PBEsol run on rhombohedral BaSrLa₂CoTe₂O₁₂ [R3, no. 146] finished: net magnetic moment μ = 0.2 μ_B/atom
MACE-MPA-0 (machine-learned potential) run on monoclinic NaBiSn₂O₆ [C2/m, no. 12] (remark: without LO-TO splitting) finished: highest optical phonon frequency at Γ = 689 1/cm
HSE06 run on monoclinic CuAuBi₂Te₆ [Cm, no. 8], uniaxial strain ∥ [001]: +1.6% finished: lattice parameter along the a axis = 19.78 Å, b-axis length = 4.501 Å, c-axis lattice parameter = 7.562 Å, mass per unit volume = 7.125 g/cm³, mean NN distance = 2.752 Å, d_min(Cu–first shell) = 2.610 Å
PBEsol run on tetragonal UFe₂P₂ [P4/nmm, no. 129], +0.5% isotropic strain within the (001) plane finished: lattice parameter along the a axis = 3.881 Å, c-axis lattice parameter = 8.776 Å, mass per unit volume = 10.34 g/cm³, mean NN distance = 2.349 Å, d_min(U–first shell) = 2.914 Å, maximum distance from U to its first-shell neighbors = 3.387 Å
PBE0 run on monoclinic C₄Se₆ [P2₁/c, no. 14] finished: calculated direct band gap = 2.495 eV
r2SCAN+D3(BJ)-ATM run on monoclinic CdSbSe₂Cl [C2/m, no. 12], lattice parameters set to CdSbS₂Cl values finished: calculated E_gap = 1.6 eV
r2SCAN run on monoclinic Ti₃NbFe [C2/m, no. 12], pressure: 6 GPa finished: V/N = 15 Å3/atom
PET-OMAD-S (machine-learned potential) run on monoclinic Ti₆C₃N [C2, no. 5] finished: E_form = -1.1 eV per atom
r2SCAN run on monoclinic LuBiH₂O₂S₂ [Pm, no. 6] (remark: doubtful) finished: mh* (harmonic average over directions) = 0.361 m_e
rev-vdW-DF2 run on trigonal VPt₂Se₆ [P-3m1, no. 164] finished: DOS within ~0.2 eV of EF = 0.405 states/eV per atom, spin polarisation in the vicinity of the Fermi level = 67.81 %, largest atomic spin magnetic moment = 1.461 μB
PBEsol run on tetragonal Hf₉Ni₁₁ [I4/m, no. 87], pressure: 2 GPa finished: V/N = 15 Å3/atom
r2SCAN run on cubic La₂FeAlSe₆ [Fm-3m, no. 225] finished: lattice parameter along the a axis = 9.843 Å, mass per unit volume = 5.812 g/cm³, mean NN distance = 2.657 Å
vdW-DF-cx run on trigonal Mo₂CoNi₂Si₄ [P3m1, no. 156] finished: V/N = 14 Å3/atom
r2SCAN run on Zr4HfVN6 [C2/m] finished: E_form = -1.5 eV per atom
LDA run on monoclinic MgHg₂STe₂ [Cm, no. 8], pressure: 1.5 GPa finished: calculated E_gap = 0.0 eV
r2SCAN+D3(BJ) run on rhombohedral Bi₃SbSeTe₅ [R3m, no. 160], pressure: 1 GPa finished: V/N = 32 Å3/atom
B3PW91 run on tetragonal Ca₂HfO₄ [I4/mmm, no. 139] finished: calculated direct band gap = 5.733 eV
r2SCAN run on trigonal Hf₆NO [P-3, no. 147], -1% isotropic strain within the (0001) plane finished: strain perpendicular to the (0001) plane = 0.743 %
r2SCAN run on rock-salt SrO [Fm-3m] finished: mh* (harmonic average over directions) = 0.884 m_e
r2SCAN run on Hf2InC MAX phase [P63/mmc] finished: mass per unit volume = 11.46 g/cm³, mean NN distance = 2.481 Å, lattice parameter along the a axis = 3.310 Å, c-axis lattice parameter = 14.78 Å, average nearest-neighbor distance at the 12-coordinate In site = 3.221 Å; vs measured: density 11.57 g/cm³ (theoretical density from lattice parameters), a = 3.3, c = 14.73 Å (MAX phase)
SCAN run on orthorhombic Y₃Sc₂GaN₆ [Pmm2, no. 25] finished: calculated direct band gap = 0.766 eV
r2SCAN run on orthorhombic Zr₂TiCo₃Cu₆ [Fmmm, no. 69] finished: V/N = 13 Å3/atom
r2SCAN+rVV10 run on cubic ScNiZnAl [F-43m, no. 216] finished: V/N = 15 Å3/atom
rMS-RPBEl run on monoclinic MgHg₃TeSe₃ [Cm, no. 8] (remark: doubtful: it includes the strain energy of another functional's geometry) finished: E_form = -0.4 eV per atom